DFT results

crystal & space group & case & method & remark & result \\
\hline
ordered Sn₀.₁₂₅Ge₀.₂₅Si₀.₆₂₅ & Pmm2, #25 & neutral germanium vacancy defect (Vac_{Ge}) (site 2 of 2), 32-atom supercell, referenced to the pure elements & GGA-PBEsol & - & defect formation energy 2.63 eV \\
cubic ZnS & - & substitutional chromium on the zinc site (Cr_{Zn}), 1 in every 16 substituted & DD-RSH-CAM & - & net spin moment of the cell 4 μB; largest spin moment on one atom 3.702 μB \\
RbMnVCl₆ & P312, #149 & - & GGA-PBEsol & - & bulk modulus 19 GPa \\
Sb₂TeSe₄ & C2/m, #12 & - & rev-vdW-DF2 & - & bulk modulus 14 GPa \\
Ca₅MgS₆ (010) & C2/m, #12 & thickness t = 11.8 Å & HSE12s & - & computed band gap 3.35 eV \\
LiNd₂O₃H (010) & Immm, #71 & thickness t = 7.3 Å & GGA-PBEsol & - & distance between the film's outermost nuclei 6.062 Å; shortest distance between two atoms 1.713 Å \\
TaNbVW & - & (110) thin film, ca. 11 Å thick, outermost niobium exchanged for hafnium & SCAN+rVV10 & - & work function 4.70 eV \\
Pd₂AgSn & P4/mmm, #123 & substitutional gold on the palladium site (Au_{Pd}) (next to 8 Pd and 4 Sn), 1 in every 16 substituted & HSE06 & doubtful: it includes the strain energy of another functional's geometry & substitution energy 0.78 eV \\